Calculated properties

Q: What does ωB97M-V//r2SCAN+rVV10 give for the reaction O-H* + SiMe3(OMe) + NH3 → O-SiMe3* + MeOH + NH3 (first ligand exchange) on OH-terminated α-cristobalite SiO2(101), 4.9 single SiOH/nm² (surface cell area 1.63 nm²) (remark: r2SCAN+rVV10 missed its lab check on barriers; a higher saddle may lie on the way; a lower path may exist; the saddle covers only a later part of the step)?
A: The E_a from the adsorbed state is 1.29 eV, the transition-state energy relative to the separated reactants is -0.17 eV and the backward barrier from the adsorbed products is 1.25 eV.

Q: What does ωB97M-V//r2SCAN+rVV10 give for the reaction Si-H* + SiMe3(NMe2) → Si-SiMe3* + HNMe2 (SiMe3(NMe2) = (dimethylamino)trimethylsilane) on dimerized Si(100)-(2×1) surface saturated with one H atom per dimer atom (1.18 nm² surface unit cell) (remark: r2SCAN+rVV10 missed its lab check on barriers)?
A: The activation barrier relative to the adsorbed state is 1.31 eV and the transition-state energy relative to the separated reactants is 0.78 eV.